{"formula": "wurtzite Al0.67Sc0.33N with Ca on 2.08% of the cation sites and Ti on 2.08% of the cation sites", "case": "stress-free, one quasi-random Al30Sc16TiCaN48 cell, single domain", "xc": "DFT (PBEsol)", "remark": "the same calculation in r2SCAN+rVV10 missed its lab check", "piezoelectric coefficient d33 [pm/V]": 34.9, "piezoelectric coefficient d31 [pm/V]": -12.3, "piezoelectric coefficient d15 [pm/V]": -2.6, "effective piezoelectric coefficient d33,f of a clamped film along c [pm/V]": 16.19}
{"formula": "wurtzite AlN with Li on 16.7% of the cation sites and P on 16.7% of the cation sites", "case": "stress-free, one quasi-random Al32Li8P8N48 cell, single domain", "xc": "HSE06 hybrid DFT", "remark": "the same calculation in r2SCAN+rVV10 missed its lab check", "piezoelectric coefficient d33 [pm/V]": 8.1, "piezoelectric coefficient d31 [pm/V]": -2.4, "piezoelectric coefficient d15 [pm/V]": -1.9, "effective piezoelectric coefficient d33,f of a clamped film along c [pm/V]": 6.42}
{"formula": "wurtzite AlN with Ca on 4.17% of the cation sites and Zr on 4.17% of the cation sites", "case": "stress-free, one quasi-random Al44Ca2Zr2N48 cell, single domain", "xc": "HSE06 hybrid DFT", "remark": "the same calculation in r2SCAN+rVV10 missed its lab check", "piezoelectric coefficient d33 [pm/V]": 7.6, "piezoelectric coefficient d31 [pm/V]": -3.0, "piezoelectric coefficient d15 [pm/V]": -3.0, "effective piezoelectric coefficient d33,f of a clamped film along c [pm/V]": 5.41}
{"formula": "wurtzite GaN with Be on 8.33% of the cation sites and Sn on 8.33% of the cation sites", "case": "stress-free, one quasi-random Ga40Be4Sn4N48 cell, single domain", "xc": "DFT-LDA", "remark": "the same calculation in r2SCAN+rVV10 missed its lab check", "piezoelectric coefficient d33 [pm/V]": 3.1, "piezoelectric coefficient d31 [pm/V]": -1.6, "piezoelectric coefficient d15 [pm/V]": -3.5, "effective piezoelectric coefficient d33,f of a clamped film along c [pm/V]": 2.22}
{"formula": "polar orthorhombic Hf0.5Zr0.5O2 (space group Pca2_1) with 6.25% of the cations replaced by In and 6.25% by Ta", "case": "stress-free, one Hf14Zr14In2Ta2O64 SQS, monodomain, 1 = long axis, 3 = polarization direction with fluorite as the nonpolar reference", "xc": "DFT (PBEsol)", "remark": "not checked against measurements", "piezoelectric coefficient d33 [pm/V]": -2.2, "piezoelectric coefficient d31 [pm/V]": -3.7, "piezoelectric coefficient d32 [pm/V]": -1.9, "piezoelectric coefficient d15 [pm/V]": -3.2, "piezoelectric coefficient d24 [pm/V]": 8.4, "effective piezoelectric coefficient d33,f of a clamped film along c [pm/V]": -4.01}
{"formula": "wurtzite AlN doped with Zn on 6.25% of cation sites and charge-compensated by vacancies on 2.08% of the N sites", "case": "zero stress, single Al45Zn3N47 SQS, monodomain state", "xc": "DFT-LDA", "remark": "the same calculation in r2SCAN+rVV10 missed its lab check", "piezoelectric coefficient d33 [pm/V]": 6.8, "piezoelectric coefficient d31 [pm/V]": -2.7, "piezoelectric coefficient d15 [pm/V]": -3.5, "effective piezoelectric coefficient d33,f of a clamped film along c [pm/V]": 5.02}
{"formula": "wurtzite AlN with 25% Er on the cation sublattice", "case": "zero stress, single Al36Er12N48 SQS, monodomain state", "xc": "DFT-LDA", "remark": "the same calculation in r2SCAN+rVV10 missed its lab check", "piezoelectric coefficient d33 [pm/V]": 14.5, "piezoelectric coefficient d31 [pm/V]": -6.1, "piezoelectric coefficient d15 [pm/V]": -4.5, "effective piezoelectric coefficient d33,f of a clamped film along c [pm/V]": 8.38}
{"formula": "o-HfO2:Ce (Pca2₁, 6.25% of cations) with the dopants filling successive neighbouring cation planes stacked along [010]", "case": "0 GPa, relaxed Hf30Ce2O64 supercell, single domain, 1-axis on the long axis, 3-axis on the polarization vector as defined from cubic fluorite", "xc": "r2SCAN+rVV10", "remark": "not checked against measurements", "piezoelectric coefficient d33 [pm/V]": -2.7, "piezoelectric coefficient d31 [pm/V]": -2.4, "piezoelectric coefficient d32 [pm/V]": -1.8, "piezoelectric coefficient d15 [pm/V]": -2.2, "piezoelectric coefficient d24 [pm/V]": 6.6, "effective piezoelectric coefficient d33,f of a clamped film along c [pm/V]": -4.05}
{"formula": "wurtzite Al0.83Sc0.17N with 16.7% Lu on the cation sublattice", "case": "zero stress, single Al32Sc8Lu8N48 SQS, monodomain state", "xc": "r2SCAN meta-GGA", "remark": "the same calculation in r2SCAN+rVV10 missed its lab check", "piezoelectric coefficient d33 [pm/V]": 17.3, "piezoelectric coefficient d31 [pm/V]": -6.7, "piezoelectric coefficient d15 [pm/V]": -2.8, "effective piezoelectric coefficient d33,f of a clamped film along c [pm/V]": 9.77}
{"formula": "wurtzite AlN co-doped with Ca (16.7% of cation sites) and V (8.33% of cation sites)", "case": "zero stress, single Al36Ca8V4N48 SQS, monodomain state", "xc": "r2SCAN meta-GGA", "remark": "the same calculation in r2SCAN+rVV10 missed its lab check", "piezoelectric coefficient d33 [pm/V]": 8.1, "piezoelectric coefficient d31 [pm/V]": -3.3, "piezoelectric coefficient d15 [pm/V]": -4.3, "effective piezoelectric coefficient d33,f of a clamped film along c [pm/V]": 5.31}
{"formula": "polar orthorhombic (Pca21) HfO2 with Te on 3.12% of the cation sites", "case": "stress-free, one quasi-random Hf31TeO64 cell, single domain, axis 1 the long one and 3 along the polarization as counted from fluorite", "xc": "r2SCAN+rVV10", "remark": "not checked against measurements", "piezoelectric coefficient d33 [pm/V]": -1.7, "piezoelectric coefficient d31 [pm/V]": -2.8, "piezoelectric coefficient d32 [pm/V]": -1.7, "piezoelectric coefficient d15 [pm/V]": -2.4, "piezoelectric coefficient d24 [pm/V]": 6.4, "effective piezoelectric coefficient d33,f of a clamped film along c [pm/V]": -3.10}
{"formula": "polar orthorhombic (Pca21) HfO2 with Sn on 12.5% of the cation sites", "case": "stress-free, one quasi-random Hf28Sn4O64 cell, single domain, axis 1 the long one and 3 along the polarization as counted from fluorite", "xc": "DFT-LDA", "remark": "not checked against measurements", "piezoelectric coefficient d33 [pm/V]": -3.1, "piezoelectric coefficient d31 [pm/V]": -3.5, "piezoelectric coefficient d32 [pm/V]": -1.3, "piezoelectric coefficient d15 [pm/V]": -2.7, "piezoelectric coefficient d24 [pm/V]": 5.8, "effective piezoelectric coefficient d33,f of a clamped film along c [pm/V]": -4.49}